Formula	Case	Method	Remark	Result
a-In–Ga–Zn–O with cation ratio In:Ga:Zn = 1:4:1	O vacancy holding one H (charge 0; as H on metal; the missing O was bonded to 2 Ga; nearest metals Ga at 1.7 Å, Ga at 2.1 Å, Ga at 2.7 Å, Zn at 2.8 Å and Zn at 3.1 Å)	DFT-HSE06	not checked against measurements; a learned potential made the glass; it may ionize in a larger cell	energy with respect to the mean of the two adjacent charge states (positive means this state is never stable) 0.82 eV
InGaZnO4 in a low-density amorphous state at 5.53 g/cm³	O vacancy with one H 3.2 Å away (charge 0; as H on metal; the missing O was bonded to 3 In and 1 Ga; the metals nearest to the vacant site are In at 1.9 Å, Zn at 2.1 Å, In at 2.3 Å, Ga at 3.0 Å and Ga at 3.5 Å)	DFT-HSE06	not checked against measurements; a learned potential made the glass	energy with respect to the mean of the two adjacent charge states (positive means this state is never stable) 1.40 eV
amorphous In-Zn oxide (In:Zn = 2:1)	interstitial H (charge 0; as H on metal; nearest metals Zn at 1.7 Å, Zn at 2.4 Å, In at 2.8 Å, In at 3.1 Å and Zn at 3.2 Å)	DFT-HSE06	not checked against measurements; a learned potential made the glass; the structure isn't a minimum in HSE06	E(q) − ½[E(q−1) + E(q+1)], positive when this form is never stable, hydride only at -1 2.02 eV
a-In–Ga–Zn–O with cation ratio In:Ga:Zn = 1:3:2	O vacancy (charge +1; the missing O was bonded to 3 Ga; nearest metals Ga at 2.1 Å, Ga at 2.5 Å, Ga at 2.6 Å, Zn at 2.7 Å and Ga at 3.5 Å)	DFT-HSE06	not checked against measurements; a learned potential made the glass	energy with respect to the mean of the two adjacent charge states (positive means this state is never stable) 1.25 eV
a-In–Ga–Zn–O with cation ratio In:Ga:Zn = 1:3:6	interstitial H (charge 0; as H on metal; nearest metals Zn at 1.7 Å, Zn at 1.7 Å, Ga at 2.8 Å, Zn at 2.8 Å and Zn at 3.1 Å)	DFT-HSE06	not checked against measurements; a learned potential made the glass; the structure isn't a minimum in HSE06	E(q) − ½[E(q−1) + E(q+1)], positive when this form is never stable, hydride only at -1 2.22 eV